Simulation summary

Calculations on Cd2HgK2Te4 [C2/c] with r2SCAN+rVV10 yield a mass per unit volume of 5.36 g cm⁻³ and a cohesive energy (E_coh) of 2.43 eV/atom.
With DFT-r2SCAN, we obtain for Be13C5N2 [Pnnm] a mass per unit volume of 2.52 g cm⁻³, an energy relative to competing phases of 34 meV/atom and a cohesive energy (E_coh) of 5.34 eV/atom.
Calculations on Al2CS [Pna2_1] with r2SCAN+rVV10 yield a mass per unit volume of 2.68 g cm⁻³, an energy relative to competing phases of -35 meV/atom and a cohesive energy (E_coh) of 5.30 eV/atom.
Experimentally, CrN (Fm-3m) has a density of 6.14 g/cm³ (cubic, theoretical density) and a cohesive energy of 5.14 eV per atom (NaCl type). Calculations on cubic chromium nitride with DFT-r2SCAN yield a mass per unit volume of 6.17 g cm⁻³, an energy relative to competing phases of -315 meV/atom and a cohesive energy (E_coh) of 5.00 eV/atom.
Calculations on W3Hf3N [Fd-3m] with DFT-r2SCAN yield a mass per unit volume of 15.78 g cm⁻³, an energy relative to competing phases of 70 meV/atom, a cohesive energy (E_coh) of 7.44 eV/atom and a DOS at the Fermi level of 0.74 per eV per atom.
Calculations on TlSn2F5 [P3] with DFT-r2SCAN yield a mass per unit volume of 5.65 g cm⁻³, an energy relative to competing phases of 4 meV/atom and a cohesive energy (E_coh) of 3.92 eV/atom.
With DFT-r2SCAN, we obtain for Zn2Pd6B [Fm-3m] a mass per unit volume of 10.25 g cm⁻³, an energy relative to competing phases of 2 meV/atom, a cohesive energy (E_coh) of 4.16 eV/atom and a DOS at the Fermi level of 0.26 per eV per atom.
With DFT-r2SCAN, we obtain for LaTh2NbO8 [I-42m] a mass per unit volume of 7.79 g cm⁻³, an energy relative to competing phases of 75 meV/atom and a cohesive energy (E_coh) of 7.48 eV/atom.